Calculated properties

TiW(010) surface (No. 65), 6.8 Å film / optB88-vdW / vacuum work function 4.84 eV
Cu4OS (No. 215) / GGA-PBEsol / lattice constant a 4.540 Å / D_calc 5.365 g/cm³ / average nearest-neighbor distance 1.880 Å / average bond length from S to its 4 closest atoms 2.095 Å
C4Hf2NbTi (No. 12) / GGA-PBE (remark: doubtful: it includes the strain energy of another functional's geometry) / ΔH_f -0.90 eV atom⁻¹
hafnium titanate(010) surface (No. 7), 5.3 Å film / GGA-PBEsol / E_vac − E_CBM 4.21 eV
Cd4Mg2S5Te (No. 156), neutral native sulfur interstitial (S_i), 48-atom cell / GGA-PBE / largest displacement of a host atom 0.712 Å
Ti2VSnS4Se4, sheet / GGA-PBE / vacuum work function 5.58 eV
anti-CdI2-type dititanium monoxide(11-20) surface, 6.0 Å film / MACE-MPA-0 (machine-learned potential) / surface energy per unit area 1.83 J m⁻²
Rh2Al9, (001) film, about 9 Å thick / GGA-PBEsol / lattice constant a 6.319 Å / b-axis lattice constant 6.417 Å / average nearest-neighbor distance 2.472 Å / vertical distance between the top and bottom atoms 8.100 Å
TaW3C4 (Pm-3m) / r²SCAN / ΔH_f 0.00 eV atom⁻¹
C4KLa (No. 5), neutral lanthanum monovacancy (V_La), 24-atom cell / GGA-PBE / cell spin magnetic moment 0.990 μB / max. atomic spin moment m_s 0.191 μB
AlGa3Ir4 (No. 229) / PET-OMAD-S (machine-learned potential) / G_VRH 79.74 GPa / modulus of elasticity (Hill average) 213.8 GPa / highest Γ-point phonon frequency of the simulation cell 293.1 cm^-1 / energy of mixing ΔE_mix (reference states: IrGa and IrAl, both in space group Pm-3m) 3.983 meV atom⁻¹ / Voigt-Reuss-Hill Poisson ratio ν_VRH 0.341 / polycrystalline longitudinal sound velocity 4.645 km s⁻¹
MoSeTe (R3m), sheet, 2 layers / r²SCAN (remark: doubtful) / VBM depth below vacuum 4.17 eV